phosphosilicate glass (P/Si molar ratio 0.125, simulated as Si<sub>32</sub>P<sub>4</sub>O<sub>74</sub>), reaction P=O + H2 → P(H)-OH of one molecule with one P=O bond, at one 1.45 Å bond picked as typical, with the attacked P bonded to O at 1.45, O at 1.55, O at 1.58 and O at 1.58 Å, and the double bond's O to 1 P, at the transition state by r²SCAN+rVV10 (remark: the glass is a bond-switching model) -> Bader atomic charge Q of the attacked phosphorus centre 3.66 e, Bader atomic charge of O in the double bond -1.39 e, Bader charge q of the attacking H from the incoming molecule -0.44 e, transferred-H Bader charge 0.46 e
borophosphosilicate glass with three B and two P to 14 Si (modelled as Si28B6P4O75), reaction P-O + H2S → P-SH + H-O of one molecule with one P-O bond, at one 1.57 Å bond picked for a low transition state and for a low product, with the attacked P bonded to 4 O, and the leaving O to 1 P and 1 Si at an angle of 151° to the bond, before the molecule comes by r²SCAN+rVV10 (remark: the glass is a bond-switching model) -> Bader atomic charge Q of the attacked phosphorus centre 3.77 e, leaving O Bader charge -1.60 e